According to N12, ZrTiNi2Si2 (P-4m2) (remark: without LO-TO splitting) has an ω_max(Γ) of 387 1/cm.

At the PET-OMat-S (machine-learned potential) level, the magnesium scandium telluride Mg3ScTe4 (Cmmm, No. 65) (remark: without LO-TO splitting) shows an ω_max(Γ) of 254 1/cm.